- 4H-SiC, pair made of silicon-site beryllium and carbon-site boron (Be_Si–B_C), lowest-energy structure taken separately for each charge: r2SCAN (remark: not checked against measurements) relaxation volume for q = -2, EF at the VBM 4.1 Å^3, relaxation volume in charge state -2 with the Fermi level at the conduction band minimum 3.4 Å^3, strain derivative of the defect formation energy, dE_f/dε, for biaxial tension in the (001) plane, q = -2, EF at the VBM -22 meV/%, rate of change of the formation energy with uniaxial-stress tensile strain along [100], q = -2, Fermi energy at the valence band edge, lowest value over orientations -38 meV/%, max ∂E_form/∂ε for [100] uniaxial stress, tension positive, maximum taken over orientations, charge state q = -2, εF = VBM 6 meV/%